First-principles data

Calculations on monoclinic UPa2Li3S6 (C2/m, monoclinic) with DFT-r2SCAN yield a nearest-neighbour bond length d(Li–S) of 2.69 Å, a nearest-neighbour bond length d(Pa–S) of 2.77 Å and a nearest-neighbour bond length d(U–S) of 2.79 Å. With DFT-r2SCAN, we obtain for Sc5VN6 (C2/m) a nearest-neighbour bond length d(V–N) of 2.15 Å and a nearest-neighbour bond length d(Sc–N) of 2.19 Å. Calculations on monoclinic WKRbS4 (P21/m, monoclinic) with r2SCAN+rVV10 yield a nearest-neighbour bond length d(W–S) of 2.18 Å, a nearest-neighbour bond length d(K–S) of 3.17 Å and a nearest-neighbour bond length d(Rb–S) of 3.40 Å. Calculations on orthorhombic TiHgRb2S4 (Fddd, orthorhombic) with r2SCAN+rVV10 yield a nearest-neighbour bond length d(Ti–S) of 2.28 Å, a nearest-neighbour bond length d(Hg–S) of 2.52 Å and a nearest-neighbour bond length d(Rb–S) of 3.42 Å.